Simulation summary

At the PET-OMAD-S (machine-learned potential) level, the Rh-Pt-Al compound RhPt2Al3 (P4/mmm) shows a cell volume per atom of 13.9 Å^3/atom.
According to r2SCAN, Zr2Ru3NiSi3 (zirconium ruthenium nickel silicide) (Amm2) has a cell volume per atom of 14.8 Å^3/atom.
At the MACE-MPA-0 (machine-learned potential) level, the V-Fe-Pd-Pt compound VFe2Pd2Pt4 (Cm) shows a cell volume per atom of 14.5 Å^3/atom.
At the PET-OMAD-S (machine-learned potential) level, CaAsP2 (P-1) shows a cell volume per atom of 20.8 Å^3/atom.